{"compound": "IrY2", "space_group": "Fm-3m, no. 225", "method": "r²SCAN", "volume [Å³ per atom]": 26.0}
{"compound": "Ta4WC4", "space_group": "Pnma", "system": "dilute O solute", "method": "r²SCAN", "heat of solution of O on C's site [eV]": -2.57, "heat of solution of O on C's site at saturation [eV]": 1.35, "change of volume by one atom of O on C's site [Å³]": 1.6}
{"compound": "langasite-type catangasite", "method": "HSE06", "static dielectric constant": 26.6, "experimental value": "static permittivity 16.5 (langasite type, single crystal, along a, 298 K)"}
{"compound": "Pb2BaAs2", "space_group": "R-3m, no. 166", "method": "vdW-DF3-opt2", "formation energy [eV per atom]": -0.58}